compound & space group & case & functional & computed band gap [eV] \\
\hline
Ga₂Al₂Te₃S₃ & #8 & - & DD-PBE0 & 1.65 \\
KNaBaSn & #216 & - & B1WC & 1.36 \\
pyroxene-type BiGaO₃ & - & -0.75% equibiaxial strain in (010) & B1WC & 3.07 \\
AlGa₂SbO₇ & #8 & - & DFT-HSE06 & 3.65 \\